{"compound": "Au2PBi", "space_group": "I-42d", "method": "LDA", "theoretical energy band gap [eV]": 0.0}
{"compound": "Ta3Rh", "space_group": "Cmcm", "method": "GGA-PBEsol", "theoretical energy band gap [eV]": 0.0, "measured": "Ta3Rh (A15, Pm-3n): band gap = 0 eV (a metal, no gap)"}
{"compound": "Ba3CaTe2Se2", "space_group": "Ima2", "method": "GGA-PBEsol", "theoretical energy band gap [eV]": 1.5}
{"compound": "Mn3FePt4", "space_group": "P4/mmm", "method": "HISS", "remark": "not the ground state", "theoretical energy band gap [eV]": 0.0}